{"formula": "monoclinic ZrO₂", "sg": "#14", "case": "As atom occupying a Zr lattice site, charge +1, atom: O with 3 Zr at 2.05 to 2.11 Å, 3.0 Å from the defect", "xc": "HSE06 ΔSCF on r2SCAN geometries", "remark": "such values missed their lab check", "core-level O 1s binding-energy shift (relative to the same site in the perfect crystal) [eV]": -0.54, "core-level O 1s binding-energy shift (relative to the mean over O's sites in the perfect crystal) [eV]": -0.29}
{"formula": "TiN (100), bare", "case": "reaction Hf(NEtMe)4 → Hf(NEtMe)3* + NEtMe* (Hf(NEtMe)4 = tetrakis(ethylmethylamido)hafnium), 1.16 nm² cell, gas at 10 Pa", "xc": "transition-state theory on rev-vdW-DF2//r2SCAN+rVV10", "remark": "this method missed its lab check on sticking probabilities; crowded by its periodic images; the product can fall back, so it assumes a further step that takes 1 s; with estimated vibrations", "log10 of the net rate per site in s⁻¹, ignoring competing reactions (150 °C)": -4.6, "log10 of the net rate per site in s⁻¹, ignoring competing reactions (250 °C)": -3.9, "log10 of the net rate per site in s⁻¹, ignoring competing reactions (350 °C)": -6.0, "log10 of the net rate per site in s⁻¹, ignoring competing reactions (450 °C)": -8.2}
{"formula": "B-Nb₂O₅", "case": "Cl interstitial", "xc": "DD-RSH-CAM", "distance from the Cl atom to its nearest neighbour, O (charge +5) [Å]": 1.48, "distance from the Cl atom to its nearest neighbour, O (charge +1) [Å]": 1.65, "distance from the Cl atom to its nearest neighbour, Nb (charge -1) [Å]": 2.45}
{"formula": "clean GaN(10-10) slab", "case": "surface Ga atom (bonded to 3 N, and to S of the adsorbate; 0.1 Å above the adsorbate-free surface's top heavy atom) beside reacted EtSH (split into C2H5S (on Ga) and H (on N)), coverage 1.01 per nm²", "xc": "HSE06 ΔSCF on r2SCAN+rVV10 geometries", "remark": "its lab check passed, but had no case like this; other products may be lower", "core-level Ga 2p3/2 binding-energy shift (relative to the substrate's own line) [eV]": 0.31}
{"formula": "I_N defect in a freestanding h-BN monolayer", "xc": "r2SCAN+rVV10+SOC", "remark": "such values missed their lab check", "transition level above valence band (+2/+1) [eV]": -1.11, "transition level relative to the vacuum level (+2/+1) [eV]": -7.15, "transition level above valence band (+1/0) [eV]": -0.14, "transition level relative to the vacuum level (+1/0) [eV]": -6.18, "transition level above valence band (0/-1) [eV]": 4.61, "transition level relative to the vacuum level (0/-1) [eV]": -1.43}
{"formula": "N at the coincidence interface of Ru(0001) with TiN(001)", "case": "one solute atom per 1.01 nm², matched at 16:11 surface cells, rotated by 4.3°, TiN strained by 3.1% and -0.2%", "xc": "DFT (r2SCAN)", "remark": "not checked against measurements; an idealized interface, with no sites tried inside the TiN", "segregation energy from an interstitial site in bulk Ru (negative if bound) (most stable site) [eV]": -1.27}
{"formula": "coherent rutile TiO₂/ZrO₂ multilayer with periodic (100) stacking", "case": "1 and 1 cation planes in turn, stress-free, space group Cmc21", "xc": "HSE06 on r2SCAN+rVV10 geometries", "remark": "not checked against measurements", "theoretical band gap [eV]": 4.21}
{"formula": "Ba₃Zr₂O₇ (Ruddlesden-Popper)", "case": "(001) film at +2% biaxial strain, space group Cmcm", "xc": "r2SCAN+rVV10", "remark": "not checked against measurements", "share of O in the valence band edge": 0.98, "share of Zr in the conduction band edge": 0.89, "share of Ba in the conduction band edge": 0.07}
{"formula": "amorphous In-Ga-Zn oxide (In:Ga:Zn = 3:2:1)", "case": "O atom (neighbours Ga at 1.91 Å (which has 4 O), In at 2.10 Å (6 O), In at 2.11 Å (5 O); 2.44 Å from the defect) at an O vacancy holding one H (charge -1; as H on metal; the missing O was bonded to 2 In and 2 Ga; nearest metals Ga at 2.0 Å, In at 2.1 Å, In at 2.2 Å, Ga at 2.2 Å and In at 3.5 Å)", "xc": "r2SCAN ΔSCF", "remark": "not checked against measurements; a learned potential made the glass; metals trap two of the electrons, and in HSE06 such forms are almost never as stable as charge +1; without the cell's charged background, about 0.2 eV higher per unit of positive charge", "core-level O 1s binding-energy shift (relative to its element's mean in the defect-free film) [eV]": -0.66}
{"formula": "Pbca-phase Hf₀.₅Zr₀.₅O₂:Y (Y on 6.25% of cation sites) with compensating vacancies on 1.56% and further uncompensated vacancies on 1.56% of O sites", "case": "stress-free, one quasi-random Hf15Zr15Y2O62 cell", "xc": "r2SCAN+rVV10", "mean Bader charge of Y [e]": 2.19, "mean Bader charge of Hf [e]": 2.71, "mean Bader charge of Zr [e]": 2.62, "mean Bader charge of O [e]": -1.36}
{"formula": "reaction CH* → C* + H* on Ni/Si-terminated NiSi(010) (axes b < a < c)", "xc": "RPBE//rev-vdW-DF2", "remark": "not checked against measurements", "reaction energy (each species adsorbed separately) [eV]": 0.55}
{"formula": "amorphous InGaZnO4 of low density (5.24 g/cm³)", "case": "Zn atom (bonded to 4 O; 2.06 Å from the defect) at an O vacancy (charge 0; the missing O was bonded to 1 Ga and 2 Zn; nearest metals Ga at 1.6 Å, Zn at 1.7 Å, Zn at 2.1 Å, Zn at 2.9 Å and Ga at 3.0 Å)", "xc": "LAK on r2SCAN geometries", "remark": "such values missed their lab check; a learned potential made the glass; includes a lasting rearrangement of the glass", "quadrupole coupling C_Q of ⁶⁷Zn [MHz]": -21.0}
{"formula": "amorphous SiO2 with 4.1 OH per nm²", "case": "reaction O-H* + O-Hf(OMe)3* → (O)2Hf(OMe)2* + MeOH (later ligand exchange; following O-H* + Hf(OMe)4 → O-Hf(OMe)3* + MeOH; the grafted Hf is bonded to one O and two OH of the surface), 1.45 nm² cell", "xc": "r2SCAN+rVV10", "remark": "one patch of a glass that a learned potential made", "H-O distance at the transition state (a bond that the reaction forms) [Å]": 1.26, "O-H distance at the transition state (a bond that the reaction breaks) [Å]": 1.16, "Hf-O distance at the transition state (a bond that the reaction breaks) [Å]": 2.08, "lower bound on the transition state's imaginary frequency [cm-1]": 607}
{"formula": "gas-phase ion-pair formation e⁻ + AsH(OMe) → AsH⁻ + OCH3⁺ (rearranged) + e⁻", "xc": "B2GP-PLYP-D3(BJ)//ωB97X-D3(BJ)", "remark": "not checked against measurements", "thermochemical threshold energy at 0 K [eV]": 9.01}
{"formula": "aminated m-HfO₂(001) (3.8 μ-NH₂ nm⁻², 3.8 μ-OH nm⁻²)", "case": "surface N atom (bonded to H and 2 Hf, and to Hf of the adsorbate; 0.1 Å below the adsorbate-free surface's top heavy atom) beside the adsorbed product of the step N-H* + Hf(NMe2)4 → N-Hf(NMe2)3* + HNMe2, coverage 0.95 per nm²", "xc": "r2SCAN+rVV10", "remark": "the surface is metastable, as it has a lower form; the product may have lower forms", "bond length N-H [Å]": 1.02, "shortest bond length N-Hf [Å]": 2.17, "longest bond length N-Hf [Å]": 2.23, "bond length N-Hf (to the adsorbate) [Å]": 2.10}
{"formula": "gas-phase dissociative electron attachment e⁻ + AlMe2(NHtBu) → AlMe(NHtBu) + CH3⁻", "xc": "r2SCAN-D4//ωB97X-D3(BJ)", "remark": "not checked against measurements", "thermochemical threshold energy at 0 K [eV]": 3.38}
{"formula": "loss of one H atom from adsorbed CH₃C(N)CHO to the Cu(111) surface, leaving CH₃C(N)CO* and H*", "xc": "r2SCAN+rVV10//rev-vdW-DF2", "remark": "the same calculation in rev-vdW-DF2 missed its lab check", "activation barrier from the adsorbed reactant [eV]": 0.97}
{"formula": "sublimation Ga2(C8H15N2)2(Et)4(s) → Ga2(C8H15N2)2(Et)4(g) (C8H15N2 has SMILES CCC(C)N=C1CCC[N-]1)", "case": "molecular crystal, space group P21/c, 2 formula units per primitive cell, hypothetical packing copied from the Al analogue", "xc": "rev-vdW-DF2", "remark": "this method missed its lab check on differences between like compounds; probably too high, as the crystal has no thermal expansion or disorder", "sublimation entropy at 298 K and 1 bar [J/(mol K)]": 254}
{"formula": "amorphous ternary oxide containing indium and gallium in a mole ratio of 3 to 1", "case": "In atom (with a share of the trapped electrons; neighbours O at 2.07, 2.14 and 2.15 Å; nearest metal In at 2.87 Å; 1.81 Å from the defect) at an O vacancy (charge 0; the missing O was bonded to 4 In; nearest metals In at 1.8 Å, In at 2.2 Å, In at 2.3 Å, In at 2.4 Å and Ga at 3.6 Å)", "xc": "DFT (r2SCAN)", "remark": "such values missed their lab check, which had only other elements; a learned potential made the glass", "quadrupole coupling C_Q of ¹¹⁵In [MHz]": 244, "field-gradient asymmetry η": 0.08}
{"formula": "elementary step CH₂NH* → CHNH* + H* at the Al/Ni-terminated (110) surface of NiAl", "xc": "optB88-vdW//rev-vdW-DF2", "remark": "not checked against measurements", "reaction energy (each species adsorbed separately) [eV]": 0.09}
{"formula": "clean (0001) surface of ruthenium", "case": "inhibitor layer of methanethiol (bound by MeSH → CH3S* + ½ H2), 1.57 nm² cell, 0.6 molecules per nm²", "xc": "r2SCAN+rVV10", "fraction of the surface covered by the molecules' van der Waals spheres": 0.08, "diameter of the widest opening [Å]": 11.7, "mean height of the molecules' top atoms above the surface [Å]": 3.8}
{"formula": "an isolated pair of neutral B and Xe atoms", "case": "lowest electronic state found, spin-unrestricted", "xc": "scalar-relativistic Hartree-Fock", "remark": "unlike r2SCAN's", "net number of unpaired spins (0.2 Å apart)": 3, "net number of unpaired spins (0.3 Å apart)": 3, "net number of unpaired spins (0.5 Å apart)": 1, "net number of unpaired spins (1.8 Å apart)": 3}
{"formula": "the gas-phase protolysis Ir(MeCp)(cod) + HI → Ir(cod)I + MeCpH", "case": "MeCpH: 1-methylcyclopentadiene, cod: 1,5-cyclooctadiene", "xc": "transition-state theory with Eckart tunneling on PBE0-D3(BJ)//ωB97X-D3(BJ)", "remark": "the same calculation in ωB97M-V missed its lab check on rates", "log10 of the rate constant in cm³ molecule⁻¹ s⁻¹ (100 °C, high-pressure limit)": -21.5, "log10 of the rate constant in cm³ molecule⁻¹ s⁻¹ (200 °C, high-pressure limit)": -20.0, "log10 of the rate constant in cm³ molecule⁻¹ s⁻¹ (300 °C, high-pressure limit)": -19.0, "log10 of the rate constant in cm³ molecule⁻¹ s⁻¹ (400 °C, high-pressure limit)": -18.2}
{"formula": "CH3CH2CH2CH adsorbed on Ru/Si-terminated CsCl-type RuSi(110)", "xc": "rev-vdW-DF2", "net Bader charge on the adsorbate [e]": -0.90, "work function change on adsorption (one adsorbate per 0.97 nm²) [eV]": -0.52, "highest harmonic wavenumber of the adsorbate [cm-1]": 3003}